Simulation summary

[LDA] La2Y2BiSb in Imma (remark: doubtful: it includes the strain energy of another functional's geometry): energy of mixing ΔE_mix (reference states: LaYBi and LaYSb, both in space group P4/nmm) = 2.197 meV/atom